AlN(0001), with NH2 on three in four of the top Al atoms and NH3 on the rest, etch step *Al + *NH2 + HI(g) → *Al-I + NH3(g) (HI turning NH2 into NH3), 1.00 nm² cell by RPBE//r2SCAN+rVV10 (remark: not checked against measurements; a better way to the gas may need less; other bonds change too; the polar slab has an unscreened field) => desorption energy of the gas-phase product 0.90 eV
amorphous indium gallium zinc oxide with an atomic ratio of In:Ga:Zn = 5:1:6, O atom (bonded to 1 In, 1 Ga and 2 Zn at 1.83 to 2.25 Å), quenched structure 2, no defects by LAK on r2SCAN geometries (remark: such values missed their lab check; a learned potential made the glass) => ¹⁷O quadrupole coupling constant (C_Q) 4.24 MHz
bare W(110) slab, reaction [C4H11O3Si]H* + HfCl4 → [C4H11O3Si]HfCl3* + HCl at a full inhibitor layer of butyltrihydroxysilane (bound by Si(nBu)(OH)3 → SiC4H11O3* + ½ H2; 5.4 per nm²), 1.48 nm² slab cell, gas phase at 10 Pa by transition-state theory on optB88-vdW//r2SCAN+rVV10 (remark: not checked against measurements; a product has no bond to the surface, and might desorb; from a constrained structure, not a true saddle; the separated products may be too high; with estimated vibrations) => log10(net TOF / s⁻¹) at 150 °C, without competing reactions -16.7, log10(net TOF / s⁻¹) at 250 °C, without competing reactions -13.8, log10(net TOF / s⁻¹) at 350 °C, without competing reactions -11.7
isolated slab with 8 metal-atom layers built from bulk ferroelectric Pca21 Hf$_{0.5}$Zr$_{0.5}$O$_2$ in the (011) orientation, spontaneous polarization along c, Hf and Zr on alternating atomic planes, positive surface decorated with Cl⁻ and negative surface with H⁺, each at 1 per 37 Å² by r2SCAN+rVV10 (remark: not checked against measurements) => mean bond length of oxygen with 2 cation neighbours on the negatively polarised face 2.06 Å, average Bader charge of O bonded to 2 cations at the negative polar face -1.31 e, mean bond length of oxygen with 3 cation neighbours on the negatively polarised face 2.12 Å, average Bader charge of O bonded to 3 cations at the negative polar face -1.31 e, average cation–OH bond length for 2-fold coordinated OH on the negative polar surface 2.21 Å, average Bader charge q$_B$ of OH bridging 2 cations on the negatively polarised face -0.72 e
a 6-atom Ag cluster on TiN(111), with a full layer of NH in the places of the next N, lowest form found, unreacted with the surface by r2SCAN+rVV10 (remark: this method missed its lab check; a larger cell may hold a lower, longer shape; an idealized termination) => E$_b$/n relative to isolated adatoms (positive = attractive) 1.19 eV, reaction energy for cluster(N) → cluster(N−1) + isolated adatom, all adsorbed 1.82 eV, E/atom above the bulk metal 1.31 eV, energy released per atom on forming the adsorbed cluster from free gas-phase atoms (positive if exothermic) 1.87 eV, reaction energy for dissociation into adsorbed fragments of 4 and 2 atoms 1.81 eV, reaction energy for dissociation into adsorbed fragments of 3 and 3 atoms 1.93 eV
a-Al$_2$O$_3$/a-In$_3$GaZn$_2$O$_8$ stack, Al atom (bonded to 4 O at 1.72 to 1.83 Å; 1.9 Å from the defect's centre; 1.8 Å into the amorphous Al2O3 from the interface) at an O vacancy (charge +2; 0.1 Å into the amorphous In3GaZn2O8 from the interface) in a stack by HSE06 ΔSCF (remark: atoms' shifts narrowly missed their lab check; one small model of the interface; includes a wider rearrangement of the stack; atoms move off their sites; the frozen core made Al's shifts 12% off in test molecules) => ΔBE(Al 2p) vs. the interior mean of defect-free amorphous Al$_2$O$_3$ 0.48 eV
gas-phase dissociative electron attachment e⁻ + nBuOH → CH3CH2CH2CH2O⁻ + H, parent molecule: 1-butanol by B2GP-PLYP-D3(BJ)//ωB97X-D3(BJ) (remark: not checked against measurements) => thermochemical reaction threshold ΔE(0 K) 2.61 eV
NbAs (I41md), free-standing 1.29 nm diameter [110] nanowire, 36 atoms per repeat, as Nb18As18, 300 K, current along the wire by RPBE on rescaled r2SCAN geometries (remark: not checked against measurements; partly reconstructed from the ideal cut; the k-mesh may miscount a channel) => ballistic Landauer conductance 5.01 G₀, conductance per unit cross-section in the ballistic limit 0.294 ×10¹⁵ S/m², ratio of ballistic conductance per cross-sectional area to that of the bulk 4.88, fraction of bulk conductivity at the same constant scattering time 2.74